crystal, system, method, remark, quadrupole coupling C_Q of ¹⁷O [MHz]
InGaZnO₄ quenched into the amorphous state at 3 K ps⁻¹, "O atom (bonded to 2 Ga and 1 Zn; 3.47 Å from the defect) at an O vacancy (charge +2; the missing O was bonded to 1 Ga and 2 Zn; nearest metals Ga at 2.0 Å, Zn at 2.1 Å, Zn at 2.7 Å, Ga at 3.1 Å and Ga at 3.1 Å)", HSE06 on r2SCAN geometries, such values missed their lab check; a learned potential made the glass; the structure isn't a minimum in HSE06; includes a lasting rearrangement of the glass, 4.99